Computed values

Calculations on tetragonal LaCuZnGe<sub>2</sub> in #119 (at the lattice parameters of SrCuZnGe<sub>2</sub>) with HSE06 yield a calculated band gap of 0.00 eV.

With r²SCAN, we obtain for orthorhombic Mg<sub>3</sub>OSe<sub>2</sub> in #71 an electron effective mass of 0.22 m_e.

Calculations on tetragonal Na<sub>2</sub>ZnSiSe<sub>4</sub> in #121 (at the lattice parameters of Na<sub>2</sub>CdSiSe<sub>4</sub>) with r²SCAN yield an onset of strong absorption (10 per μm) of 2.970 eV, a reflectance at 589 nm of 18.23 %, a refractive index at 589 nm of 2.486, an extinction coefficient at 589 nm of 0.092, a refractive index at 193 nm of 2.199 and an extinction coefficient at 193 nm of 1.284.

With MACE-MPA-0 (machine-learned potential), we obtain for cubic Mn<sub>4</sub>Co<sub>8</sub>SnPb<sub>3</sub> in #221 (uniaxial [001] strain of -1.6%) a volume of 14.2 Å³/atom.

Calculations on monoclinic Mg<sub>2</sub>Cd<sub>2</sub>ZnS<sub>5</sub> in #8 with PBEsol yield an electron effective mass of 0.19 m_e.

Calculations on monoclinic SrGaTaS<sub>5</sub> in #15 with r²SCAN yield a formation energy of -1.31 eV/atom.

Calculations on orthorhombic ScCuHf<sub>2</sub>N<sub>4</sub> in #63 with GAM yield a calculated smallest direct gap of 0.595 eV.

With r²SCAN, we obtain for rhombohedral TlIF<sub>6</sub> in #166 (at the lattice parameters of CsIF<sub>6</sub>) an onset of strong absorption (10 per μm) of 4.112 eV, a reflectance at 589 nm of 7.688 %, a refractive index at 589 nm of 1.767, an extinction coefficient at 589 nm of 0.000, a refractive index at 193 nm of 1.917 and an extinction coefficient at 193 nm of 0.211.

With GW (G₀W₀@HSE06), we obtain for trigonal MgZn<sub>2</sub>SSe<sub>2</sub> in #156 a calculated band gap of 1.09 eV.

With PET-OMAD-S+D3(BJ) (machine-learned potential), we obtain for monoclinic SiSSe in #14 (uniaxial [001] strain of -1%) a volume of 22.5 Å³/atom.

Calculations on triclinic Ag<sub>2</sub>CuPO<sub>4</sub> in #1 (uniaxial [001] strain of -1.6%) with r²SCAN yield a hole mass (harmonic mean over directions) of 2.657 m_e, an energy relative to the unstrained cell of 0.793 meV/atom and a uniaxial stress, positive in tension of -1.010 GPa.

With PET-OMAD-S (machine-learned potential), we obtain for Be4Zn2Se5Te in P3m1 (-0.5% biaxial strain in the (0001) plane) a volume of 19.4 Å³/atom.

With HSE06, we obtain for monoclinic Fe<sub>3</sub>Ir<sub>2</sub>Pt<sub>4</sub>Ni<sub>3</sub> in #10 (at the lattice parameters of Fe<sub>3</sub>Co<sub>2</sub>Pt<sub>4</sub>Ni<sub>3</sub>) a calculated band gap of 0.00 eV.

Calculations on tetragonal Y<sub>2</sub>PtZn in #123 with PBEsol yield an elastic constant C13 of 61.93 GPa, an elastic constant C33 of 117.6 GPa, an elastic constant C44 of 41.58 GPa, a Poisson's ratio (Hill average) of 0.304, a longitudinal speed of sound in a polycrystal of 4.028 km/s and a transverse speed of sound in a polycrystal of 2.137 km/s.

Calculations on tetragonal Pt<sub>3</sub>Fe<sub>4</sub> in #139 with PBEsol+DMFT yield a calculated band gap of 0.00 eV.

With rVV10, we obtain for hexagonal TaIr<sub>2</sub> in #181 (remark: doubtful: it includes the strain energy of another functional's geometry) a formation energy of -0.38 eV/atom.